transition-state theory on ωB97M-V//r²SCAN+rVV10 gives the reaction O-H* + Ru(EtCp)2 → O-Ru(EtCp)* + EtCpH (Ru(EtCp)2 = bis(ethylcyclopentadienyl)ruthenium) at a full inhibitor layer of acetylacetone (enol) (bound by Hacac → C5H7O2* + H*; 0.7 per nm²) on a-SiO₂ with a surface OH coverage of 4.1 per nm² (1.45 nm² cell, gas at 10 Pa) (remark: not checked against measurements; one patch of a glass that a learned potential made; the slab has a lower form; with estimated vibrations) a common logarithm of k_des in s⁻¹ for the volatile product at 250 °C of 2.4 and a log10 of the reaction probability per surface collision at 250 °C of -19.3.

transition-state theory on optB88-vdW//r²SCAN+rVV10 predicts that the reaction Ru(cymene)(chd·H)* + H2 → RuH(cymene)(chd·H)* + H* (with that H on an atom that held the fragment, and then RuC16H24 leaves to the gas) on Ru(cymene)(chd)-dosed a-TiO₂, 4.1 OH/nm², i.e. O-H* + Ru(cymene)(chd) → O-Ru(cymene)(chd·H)* (1.46 nm² cell, gas at 10 Pa) (remark: not checked against measurements; a lower path may exist; an upper limit; one patch of a glass that a learned potential made) has a base-10 logarithm of the per-site net rate in s⁻¹ at 150 °C, assuming no competing reactions of -13.0, a base-10 logarithm of the per-site net rate in s⁻¹ at 250 °C, assuming no competing reactions of -9.1, a base-10 logarithm of the per-site net rate in s⁻¹ at 350 °C, assuming no competing reactions of -6.3 and a base-10 logarithm of the per-site net rate in s⁻¹ at 450 °C, assuming no competing reactions of -4.6.

r²SCAN+rVV10 gives the reaction MoCl5 → MoCl4* + Cl* at a full inhibitor layer of phenylphosphonic acid (bound by PhPO3H2 → PC6H6O3* + ½ H2; 2.0 per nm²) on bare (110) face of tungsten (1.48 nm² cell) (remark: not checked against measurements; from a constrained structure, not a true saddle) a transition-state energy relative to the separated reactants of -0.27 eV and a change in transition-state energy on inhibition, inhibited minus uninhibited, most favourable site on each surface of 6.49 eV.

optB88-vdW//r²SCAN+rVV10 gives the reaction Mo(PhEt)2 → Mo(PhEt)* + PhEt (Mo(PhEt)2 = bis(ethylbenzene)molybdenum) on Si(100)-2×1:Cl, with a single Cl on every dimer atom (1.18 nm² cell) (remark: r2SCAN+rVV10 missed its lab check on barriers; a lower path may exist; a structure isn't fully relaxed; from a constrained structure, not a true saddle; its electronic state is in doubt) a transition-state energy relative to the separated reactants of 0.72 eV.